With ωB97M-V/SMD//B3LYP-D4, we obtain for the wet-etch step in which HF in water breaks the Si-O bond of the SiO$_2$ cluster model Si(OH)$_2$F-OSi(OH)$_3$ (1 M etchant, 6 more waters treated explicitly, associative channel) (remark: this method missed its lab check; the change with temperature is unreliable) a largest free energy barrier at 80 °C measured from the reactants or any preceding minimum of 43.4 kJ/mol and a log₁₀(k$_{TST}$/s⁻¹) per bond (80 °C, [etchant] = 1 M) of 6.4.
Calculations on a Hf atom (bonded to 6 O at 2.03 to 2.36 Å; 3.1 Å from the defect's centre; 0.5 Å into the amorphous HfO2 from the interface) at an O vacancy with added N (charge +4; spin moment 1 μB; 0.3 Å into the amorphous In2O3 from the interface) in a stack of HfO$_2$ on In$_2$O$_3$ (both amorphous) with HSE06 ΔSCF (remark: atoms' shifts narrowly missed their lab check; one small model of the interface; the mean of any spin-split line; includes a wider rearrangement of the stack; atoms move off their sites; the frozen core made Hf's shifts 21% too large in test molecules) yield an E$_B$ − ⟨E$_B$⟩ for Hf 4f (average taken inside the amorphous HfO$_2$ without the defect) of 0.62 eV.
Calculations on cyclo[CH(SiI$_2$)CHCHCHCH](ads) → cyclo[CH(SiI)CHCHCHCH](ads) + I(ads) on Mo/Si-terminated MoSi$_2$(110) (tetragonal phase) with optB88-vdW//rev-vdW-DF2 (remark: the same calculation in rev-vdW-DF2 missed its lab check; the saddle has no imaginary mode on a rigid slab) yield an activation energy (E$_a$) relative to the adsorbed reactant state of 0.53 eV.
Calculations on the reaction CH3N(CH2)CH3* → CH3N(CH)CH3* + H* on Al/Ru-terminated RuAl(110) with rev-vdW-DF2 (remark: this method missed its lab check) yield an activation energy (E$_a$) relative to the adsorbed reactant state of 0.22 eV.